Simulation summary

Si(100)-(2×1):F with one F per dimer Si atom, recoil ejection of SiF from the surface, kick 25° from the outward normal at a random open azimuth to the group SiF as a whole, which has 3 Si-Si bonds to the surface and whose Si lies 1.51 Å below the highest atom, 1.18 nm² cell at 0 K, one trajectory after a recoil of 8.762 eV by r2SCAN molecular dynamics -> maximum slab-atom displacement d_max as the SiF clears the surface 1.48 Å